clean Cu(110) surface after uptake of 1.4 H atoms/nm², removal of one surface atom as Cu(g), 0.72 nm² surface cell by rev-vdW-DF2//r2SCAN+rVV10 (remark: not checked against measurements; an upper bound) -> removal energy at the easiest site found, with any ligands taken from the surface 3.91 eV
nitrogen incorporated in place of oxygen in an amorphous oxide of In, Ga and Zn in the atomic ratio 2:2:1, 3-fold O site, pre-defect distances 1.85/1.86 Å to Ga and 2.25 Å to In by r2SCAN (remark: a learned potential made the glass; not checked against measurements, and a related check on crystals missed; a single hole may be bound too weakly; one site in one model) -> (+/0) charge transition level below the CBM 1.16 eV, (0/-) charge transition level below the CBM 0.19 eV, (+/0) charge transition level above the VBM 0.13 eV, (0/-) charge transition level above the VBM 1.11 eV
tetragonal Ti2N in P4_2/mnm, titanium vacancy diffusion, matrix self-diffusion by PBEsol on r2SCAN geometries (remark: not checked against measurements; activation energies built on it missed their lab check) -> migration barrier in all three dimensions 2.37 eV
aqueous Ge-Sn scission with F⁻ as the etching species (Ge(OH)3-SnH3 cluster for GeSn), 3 added explicit waters, c(etchant) = 1 mol/L, along the associative path by PBE0-D3(BJ)/SMD//B3LYP-D4 (remark: this method missed its lab check; the change with temperature is unreliable) -> log10 of the reaction rate per bond in 1/s from the Eyring equation at 80 °C with 1 M etchant -5.2
ZrO2:Ce (Pca2₁, Ce on 3.12% of cation sites), zero external stress, random alloy modelled by one Zr31CeO64 SQS by HSE06 -> mean static dielectric constant at fixed strain 25.4, static dielectric tensor component ε11 at fixed strain, with 1 along the long axis a 21.4, static relative permittivity εr along the b axis at constant strain 27.3, ε33^S (static, polar axis c) 27.5
H2 adsorbed on Mo(110) with an Br precoverage of 3.6 nm⁻², surface cell area 1.12 nm² by rev-vdW-DF2 -> adsorbate net charge from Bader charge analysis -0.16 e, adsorption-induced work function change -0.02 eV, highest harmonic vibrational frequency of the adsorbate 2521 cm-1
bare C54-TiSi2(001), surface Ti atom (bonded to H and 8 Si; level with the adsorbate-free surface's top heavy atom) beside reacted Ta(NtBu)(NEt2)3 (split into C12H29N3Ta (on Si and Ti) and C4H10N (on Si and Ti)), coverage 0.64 per nm² by r2SCAN+rVV10 (remark: the thin slab distorts; the surface is metastable, as it has a lower form; other products may be lower) -> internuclear distance of the titanium-hydrogen bond 2.15 angstrom, smallest bonded Ti–Si distance 2.56 angstrom, longest Ti–Si bond 2.88 angstrom
dissociation of adsorbed SiBr2Cl2 into SiBr2Cl* and Cl* on Si-terminated NbSi2(10-12) by RPBE//rev-vdW-DF2 (remark: a lower path, on which other bonds change too, may exist; the reactant is unbound in this method, so this means little) -> energy barrier for the surface reaction from the adsorbed initial state 0.68 eV
isolated P⁰–Ag⁰ atom pair, lowest-energy electronic solution found, head-on encounter, energy as ECM by scalar-relativistic Hartree-Fock (remark: not checked against measurements) -> minimum interatomic separation R_min in a collision at 1000 eV 0.546 angstrom, minimum interatomic separation R_min in a collision at 3000 eV 0.3725 angstrom
hexagonal Ag5Ba in P6/mmm, at the r2SCAN equilibrium geometry by r2SCAN with spin–orbit coupling -> G/A (ballistic) across (0001) 0.671 ×10¹⁵ S/m², G/A (ballistic) across (10-10) 0.383 ×10¹⁵ S/m², G/A (ballistic) across (11-20) 0.404 ×10¹⁵ S/m², G/A (ballistic) across (10-11) 0.585 ×10¹⁵ S/m²
Cl on S's site with added H near the interface of amorphous HfO2 on monolayer MoS2, within 1L MoS2, 1.3 Å away from interface no. 1 by HSE06+D3(BJ) (remark: one site in one model; not checked against measurements) -> binding energy (positive if bound) relative to interstitial H 0.2 Å into the amorphous HfO2 (Fermi level at the VBM of monolayer MoS2) -0.12 eV, binding energy (positive if bound) relative to interstitial H 0.2 Å into the amorphous HfO2 (Fermi level at mid-gap of monolayer MoS2) -0.12 eV
hydrogenated amorphous silicon carbonitride (a-SiCN:H, 39 at.% H, Si36N22C28H54 cell), reaction Si-C + NH3 → Si-NH2 + H-C of one molecule with one Si-C bond, single site chosen for a low-energy transition state: bond length 1.92 Å, Si under attack with 2 N and 2 C neighbors, departing C with 1 H and 3 Si neighbors and angles to the bond of 93°, 102° and 146° by rev-vdW-DF2 on r2SCAN+rVV10 geometries (remark: barely checked against measurements; the glass is a bond-switching model; probably about 0.2 eV too low, to judge by coupled cluster on molecules) -> barrier height ΔE‡ relative to the infinitely separated molecule and glass 0.87 eV, barrier height from the molecule's lowest-energy configuration adjacent to the bond 1.32 eV